formula; system; functional; q_Bader of the reacting W atom at the transition state [e]; q_Bader of the reacting C atom at the transition state [e]; q_Bader of the reacting H atom at the transition state [e]
bare W(110); "reaction Hf(NMe2)4 → C8H23HfN4* + H* (by C-H scission; Hf(NMe2)4 = tetrakis(dimethylamido)hafnium) at a full inhibitor layer of C6H6 (bound by C6H6 → C6H5* + ½ H2; 2.7 per nm²), 1.48 nm² cell"; r2SCAN+rVV10; 0.21; 0.65; -0.40